Simulation summary

The reaction SiH4(g) → SiH3* + H* (dissociative adsorption) at two top atoms that surface each other across a trough (bare Si and bare Si) on otherwise H-covered Si(110) (1.25 nm² cell) was studied in transition-state theory on HSE06-D3(BJ)//r2SCAN+rVV10 (remark: r2SCAN+rVV10 missed its lab check on barriers; a barrierless path may exist), where its base-10 logarithm of the per-site rate (s⁻¹, per free site) of barrier crossing from the gas at 1 Torr and 400 °C equals 4.7, its base-10 logarithm of the per-site rate (s⁻¹, per free site) of barrier crossing from the gas at 1 Torr and 600 °C equals 4.5, its base-10 logarithm of the per-site rate (s⁻¹, per free site) of barrier crossing from the gas at 1 Torr and 800 °C equals 4.5, its base-10 logarithm of the per-site rate (s⁻¹, per free site) of barrier crossing from the gas at 1 Torr and 1000 °C equals 4.5, its log k (base 10, s⁻¹) referenced to the adsorbed state, T = 400 °C equals 11.0 and its log k (base 10, s⁻¹) referenced to the adsorbed state, T = 600 °C equals 11.1.